Calculated properties

DFT (r2SCAN) predicts that a (001)-oriented Pt<sub>5</sub>PbSi surface (P4/mmm) has a work function of 4.19 eV. DFT (r2SCAN) predicts that a (101)-oriented Hf<sub>4</sub>CN surface (I4<sub>1</sub>md) (remark: on the second side of (101), with the saddle 0.27 eV below the gas) has a dissociative adsorption barrier of gas-phase H<sub>2</sub> (r2SCAN) of 0 eV. DFT (r2SCAN) gives the (001) surface of PrIn2Bi (P4/mmm) a surface formation energy of 0.57 J/m2. r2SCANh gives TaCd<sub>8</sub>GaSn<sub>4</sub>Ge<sub>2</sub>P<sub>16</sub> (I-4) (no spin) an enthalpy of formation of -0.20 eV atom⁻¹.